Q: What does r2SCAN+rVV10 with HSE06 band edges give for Bi2SiO5(100) with a CuCl(110) overlayer, fit 2?
A: The valence band lineup (CuCl measured from Bi2SiO5) is 2.53 eV and the conduction band lineup (CuCl measured from Bi2SiO5) is 1.16 eV.

Task: estimate the r2SCAN+rVV10 with HSE06 band edges result for orthorhombic CsPbBr3(010) with a CsCl(110) overlayer, fit 2.
Answer: valence band lineup (CsCl measured from CsPbBr3) -1.84 eV and conduction band lineup (CsCl measured from CsPbBr3) 3.08 eV

Q: What does r2SCAN+rVV10 with HSE06 band edges give for MgAs4(101) with a NaCl(100) overlayer?
A: The valence band lineup (NaCl measured from MgAs4) is -3.75 eV and the conduction band lineup (NaCl measured from MgAs4) is 1.53 eV.

Q: What does r2SCAN+rVV10 with HSE06 band edges give for ZrS3(001) with a SrF2(110) overlayer, fit 2?
A: The valence band lineup (SrF2 measured from ZrS3) is -2.14 eV and the conduction band lineup (SrF2 measured from ZrS3) is 4.97 eV.

Task: estimate the r2SCAN+rVV10 with HSE06 band edges result for KLaO2(10-14) with a KF(100) overlayer.
Answer: valence band lineup (KF measured from KLaO2) -3.40 eV and conduction band lineup (KF measured from KLaO2) -0.128 eV

Q: What does r2SCAN+rVV10 with HSE06 band edges give for Na4OI2(001) with a NaF(100) overlayer, fit 2?
A: The valence band lineup (NaF measured from Na4OI2) is -3.26 eV and the conduction band lineup (NaF measured from Na4OI2) is 1.85 eV.

Q: What does r2SCAN+rVV10 with HSE06 band edges give for Cu2CdSnTe4(001) with a LiI(100) overlayer?
A: The valence band lineup (LiI measured from Cu2CdSnTe4) is -1.70 eV and the conduction band lineup (LiI measured from Cu2CdSnTe4) is 2.75 eV.

Task: estimate the r2SCAN+rVV10 with HSE06 band edges result for InAs(100) with a NaBr(100) overlayer, fit 2.
Answer: valence band lineup (NaBr measured from InAs) -2.90 eV and conduction band lineup (NaBr measured from InAs) 2.15 eV

Task: estimate the r2SCAN+rVV10 with HSE06 band edges result for Fm-3m CsF(100) on Amm2 BaTiO3(100).
Answer: valence band lineup (CsF measured from BaTiO3) -2.04 eV and conduction band lineup (CsF measured from BaTiO3) 1.79 eV

Task: estimate the r2SCAN+rVV10 with HSE06 band edges result for LaGaO3(001) with a KCl(110) overlayer.
Answer: valence band lineup (KCl measured from LaGaO3) -0.836 eV and conduction band lineup (KCl measured from LaGaO3) 0.254 eV

Task: estimate the r2SCAN+rVV10 with HSE06 band edges result for AlGaAs2(001) [zincblende (100)] with a SrHfO3(010) overlayer, fit 2.
Answer: valence band lineup (SrHfO3 measured from AlGaAs2) -2.40 eV and conduction band lineup (SrHfO3 measured from AlGaAs2) 1.59 eV

Q: What does r2SCAN+rVV10 with HSE06 band edges give for YN(100) with a Rb2PtCl6(100) overlayer?
A: The valence band lineup (Rb2PtCl6 measured from YN) is -1.93 eV and the conduction band lineup (Rb2PtCl6 measured from YN) is 0.0165 eV.